DFT results

borophosphosilicate glass with three B and two P to 14 Si (modelled as Si28B6P4O75), reaction Si-O + CH3OH → Si-OCH3 + H-O of one molecule with one Si-O bond, at one 1.66 Å bond picked for a low transition state, with the attacked Si bonded to 4 O, and the leaving O to 1 P and 1 Si at an angle of 123° to the bond, in the product by r2SCAN+rVV10 (remark: the glass is a bond-switching model; other bonds change too) → Bader charge on the attacked Si atom 3.26 e, net Bader charge on the departing O -1.46 e, AIM charge on the oxygen atom from the reactant molecule -1.41 e, net Bader charge on the transferring H 0.68 e